With r²SCAN+rVV10, we obtain for the reaction Ge-Ge + NH3 → Ge-NH2 + H-Ge of one molecule with one Ge-Ge bond in amorphous GeSe (at one 2.5 Å bond picked for a low transition state, with the attacked Ge bonded to 4 Ge, and the leaving Ge to 3 Se and 1 Ge at angles of 92°, 93° and 148° to the bond, with the molecule beside it, before it reacts) (remark: a learned potential made the glass) a Bader charge on the attacked Ge atom of 0.44 e, a leaving Ge Bader charge of 0.63 e, a QTAIM charge of the molecule's N atom of -1.29 e and a transferred-H Bader charge of 0.45 e.
Calculations on the reaction Ge-Se + HBr → Ge-Br + H-Se of one molecule with one Ge-Se bond in amorphous-phase GeSe₂ (at one 2.44 Å bond picked for a low product, with the attacked Ge bonded to 2 Se, and the leaving Se to 2 Ge at an angle of 94° to the bond, before the molecule comes) with r²SCAN+rVV10 (remark: a learned potential made the glass) yield a Bader charge on the attacked Ge atom of 0.70 e and a leaving Se Bader charge of -0.53 e.
Calculations on the reaction Ge-O + CH3OH → Ge-OCH3 + H-O of one molecule with one Ge-O bond in amorphous-phase GeO₂ (at one 1.77 Å bond picked for a low product, with the attacked Ge bonded to 4 O, and the leaving O to 2 Ge at an angle of 111° to the bond, with the molecule beside it, before it reacts) with r²SCAN+rVV10 (remark: a learned potential made the glass; other bonds change too) yield a Bader charge on the attacked Ge atom of 2.55 e, a leaving O Bader charge of -1.20 e, a QTAIM charge of the molecule's O atom of -1.22 e and a transferred-H Bader charge of 0.67 e.